Simulation summary

At the G0W0@r2SCAN (with r2SCAN's spin-orbit coupling added) level, Ta3Sb5O16 [P1, No. 1] shows a theoretical min. direct gap (G0W0, incl. SOC) of 4.54 eV and a theoretical G₀W₀+SOC gap difference Eg(direct) − Eg(fundamental) of 0.16 eV.